DFT results

formula & case & functional & length of the newly formed B-Ge bond in the product [Å] & length of the newly formed H-Ge bond in the product [Å] \\
\hline
otherwise H-covered Si(001)-2×1 with rebonded SB steps & reaction BH3(g) → BH2* + H* (dissociative adsorption) at two neighbouring rebonded atoms at a step's foot (bare Ge and bare Ge), 4.73 nm² cell & r2SCAN+rVV10 & 1.98 & 1.53 \\